At the r2SCAN meta-GGA level, cleavage through a sheet of P on N sites in the (10-10) plane of AlN (P63mc) (wurtzite structure, 1.62 P per nm² or 1 per 4 primitive cells of the plane, neutral cell, cut between atomic planes 1.79 Å apart, with Al and N outermost on both sides, with P on the relaxed surface after cleaving) (remark: may depend on the slab's thickness; may be a surface state) shows a depth of the highest filled level below the vacuum level (of the face with P) of 5.45 eV.
At the r2SCAN meta-GGA level, cleavage through a sheet of interstitial H in the (111) plane of Si (Fd-3m) (15.61 H per nm² or 2 per primitive cell of the plane, neutral cell, cut between atomic planes 2.36 Å apart, with H on the relaxed surface after cleaving) (remark: may be a surface state) shows a depth of the highest filled level below the vacuum level (of the face with H) of 4.85 eV.